Calculated properties

1. AlCoO$_3$ [R$\bar{3}$], (10$\bar{1}$1) surface plane, 7.9 Å thick film: PBEsol (remark: doubtful: the gap is so narrow that the bands may be crossed or inverted) theoretical smallest direct gap 0.133 eV
2. TiGeSi [C2/c]: PBE theoretical band gap 0.0 eV
3. Mg4Zn4TeSe7 [Pm]: PBEsol (remark: doubtful: it includes the strain energy of another functional's geometry) energy of mixing from MgZnSe2 and MgZnTe2 in the P3m1 structure 22.50 meV/atom
4. 4H-SiC [P63mc], (10-10) surface, 5.3 Å film, hydrogen-capped: LDA electron affinity 2.1 eV
5. NbTiGeSi$_3$ [C2]: PBEsol formation energy -0.6 eV/atom
6. WMoTe4 [C2/m], sheet, 1 layer: HSE06@PBE theoretical band gap 1.6 eV
7. rutile HfO$_2$, (001) surface plane, 8.0 Å thick film: LDA surface energy 2.4 J/m2
8. V3GeN [Cmcm]: r²SCAN lattice constant a 3.025 Å, lattice constant b 10.04 Å, lattice constant c 7.725 Å, density 6.782 g/cm³, mean distance to the nearest neighbour 2.099 Å, shortest distance between two atoms 1.962 Å
9. Zn$_2$Cd$_2$SiGeS$_8$ [C2/m]: PBE bulk modulus 70 GPa
10. chalcopyrite CdSiAs$_2$: LDA elastic constant C44 47.17 GPa, Poisson's ratio (Hill average) 0.288, longitudinal speed of sound in a polycrystal 4.763 km/s, transverse speed of sound in a polycrystal 2.597 km/s, elastic Debye temperature 302.3 K
11. GaIn$_2$As$_3$ [I$\bar{4}$m2], (100) surface plane, 6.3 Å thick film: PW91 (remark: doubtful: it includes the strain energy of another functional's geometry) surface energy 0.5 J/m2
12. AlInSb$_2$ [I$\bar{4}$2d], (110) surface plane, 4.5 Å thick film: PBEsol surface energy 0.5 J/m2
13. Ga$_2$SeS [C2/m], ultrathin sheet, number of layers: 2: r2SCAN+D3(BJ) theoretical smallest direct gap 2.262 eV
14. CaSiTe$_3$ [R3m], ultrathin sheet, 1L: optB88-vdW formation energy -0.4 eV/atom
15. Bi$_2$Te$_3$ [R$\bar{3}$m], ultrathin sheet, 1L: HSE06 theoretical smallest direct gap 1.803 eV; vs experiment: bulk Bi2Te3 (R-3m): smallest direct gap = 0.18 eV
16. TaS$_2$ [R$\bar{3}$m], ultrathin sheet, number of layers: 2: PBE+D3(BJ) cleavage energy 0.6 J/m2
17. AuAgLi$_4$F$_{10}$ [Amm2]: PET-MAD-S 1.6 (machine-learned potential) volume 13 Å³/atom
18. MnSiSb$_2$ [P3m1]: MACE-MPA-0 (machine-learned potential) (remark: doubtful: it relaxed to a cell whose proportions differ from the given one's by over 8%) bulk modulus 36 GPa
19. SnNa$_4$S$_4$ [P$\bar{4}$2$_1$c]: PBE volume 25 Å³/atom
20. alpha-ZnCl$_2$: optB88-vdW theoretical smallest direct gap 3.970 eV
21. L12 AlFe3 [Pm-3m], (111) surface, 6.2 Å film: LDA (remark: doubtful) spin polarisation near the Fermi level -62.43 %
22. Hg$_4$MgS$_5$ [R3m]: PET-OMAD-S (machine-learned potential) volume 25 Å³/atom
23. antifluorite Li2Te [Fm-3m], As substituting for Te, 25% As: r²SCAN (remark: doubtful: the moment doesn't fit the electron count, so bands are partly filled on this k-mesh) net spin moment of the cell 0.531 μB, largest spin moment on one atom 0.146 μB
24. Mo$_5$W [P4/mmm]: EAM (force field) volume 16 Å³/atom